According to r2SCAN+rVV10, a free-standing (001) film of 6 cation layers cut from θ (C2/m) Al2O3 (indexed on a 11.8 × 2.9 × 5.6 Å cell, 2×1 cell, with 2 × (O replaced by 2 F) on each face per 34 Å² cell) (remark: not checked against measurements) has a surface stress component parallel to the 5.81 Å lattice vector (positive = tensile) of 0.06 N/m, a surface stress perpendicular to the 5.81 Å cell edge (tensile positive) of 0.45 N/m and a magnitude of the surface shear stress along the 5.81 Å cell edge of 0.01 N/m.